First-principles data

Ba2Ag2ZnO2Se2 [Cmce, No. 64] by r2SCAN (remark: has imaginary modes) => clamped-ion dielectric permittivity ε(∞) 6.14, n 2.48, double refraction 0.019, sub-bandgap reflectance 0.181, electronic polarizability volume 27.9 Å³ per formula unit, max. polar LO freq. 609 cm⁻¹
BaSn2O3 [C2/c, No. 15] by HSE06 => clamped-ion dielectric permittivity ε(∞) 5.11, n 2.26, double refraction 0.127, sub-bandgap reflectance 0.149, electronic polarizability volume 17.3 Å³ per formula unit
BaZnAlF7 [P21/c] by r2SCAN => clamped-ion dielectric permittivity ε(∞) 2.28, ionic permittivity 6.20, n 1.51, double refraction 0.020, sub-bandgap reflectance 0.041, electronic polarizability volume 9.02 Å³ per formula unit
Ag2SiSe3 [Cc, No. 9] by r2SCAN and r2SCAN+rVV10 => clamped-ion dielectric permittivity ε(∞) 7.69, ionic permittivity 2.83, n 2.77, double refraction 0.288, sub-bandgap reflectance 0.221, electronic polarizability volume 22.8 Å³ per formula unit